{"compound": "Ga5Al2As6Sb", "space_group": "R3m", "system": "magnesium on the aluminum site (MgAl) (next to 4 As), 1 in 6", "method": "PBEsol", "remark": "doubtful: it relaxed to a cell whose proportions differ from the given one's by over 8%", "energy of substitution [eV]": 0.5}
{"compound": "Cu2ZrS3", "space_group": "C2/m", "method": "PBEsol", "cell volume per atom [Å3/atom]": 18}
{"compound": "ZnInGa", "space_group": "P4/nmm", "method": "PBEsol", "calculated band-gap energy [eV]": 0.0}
{"compound": "Ir3Si", "space_group": "I4/mcm", "method": "TM", "density of states within about 0.4 eV of the Fermi energy [states/eV per atom]": 0.582}